1. TiSi2(111) [Fddd] on tetragonal MgF2(100): r2SCAN+rVV10 (remark: this method failed a lab check: work of separation) work of separation 0.26 J/m²
2. Im-3m Nb(100) on P21/c TaON(11-1): r2SCAN+rVV10 shortest distance across 2.11 Å, interface dipole -0.86 eV
3. PtSeS on GaSe: HSE06 with r2SCAN's spin-orbit shift calculated lower sheet's gap 2.983 eV, calculated upper sheet's gap 2.111 eV
4. ErAs contact to AlAs(001): r2SCAN with HSE06 band edges (remark: this method failed a lab check: a barrier's change between two contacts on one III–V crystal; this method failed a lab check: a barrier's change between two nitrides or other such compounds on Si or Ge; 4f levels left out) electron barrier 1.45 eV, hole barrier 0.54 eV